r2SCAN+rVV10//rev-vdW-DF2 gives the bond scission of adsorbed CH₂CHCHCH that gives CH₂CHCCH* and H* on iridium (100) (remark: not checked against measurements) a reaction energy (each species adsorbed separately) of -0.43 eV.

RPBE//rev-vdW-DF2 gives the reaction Rh(hfac)* + O* → Rh(CF3C(O)CC(CF3)O)* + OH* on Rh(100) (hfac: hexafluoroacetylacetonate) (remark: this method puts whole depositions too far uphill; a bond is so stretched that an adsorbate may be little more than its pieces; a ligand is bound by another atom than usual) a reaction energy (each species adsorbed separately) of -0.15 eV.

rev-vdW-DF2 gives the reaction Ni(acac)2* + H* → Ni(acac)* + Hacac* on Al-terminated NiAl(100) (Hacac: acetylacetone (enol), acac: acetylacetonate) (remark: this method puts whole depositions too far uphill) a reaction energy (each species adsorbed separately) of 0.01 eV.